Compound & Symmetry & Method & Density of electronic states g(E) within roughly 0.4 eV on either side of the Fermi level [states/eV per atom] \\
\hline
Al₃Pt₄MgCa₂ & P4̄m2 & r2SCAN+SOC & 0.395 \\